First-principles data

* Sc3CoIn2 in #123: DFT (LDA) theoretical bandgap energy 0.0 eV
* WMoS3Se, 2D slab, uniaxially strained in-plane by +1%, normal to a shortest lattice vector: DFT-r2SCAN directional harmonic mean hole mass ⟨1/m_h*⟩⁻¹ 2.540 m₀, E(ε) − E(0) 1.211 meV/atom, uniaxial stress as force per unit width (positive for tension) 1.293 N/m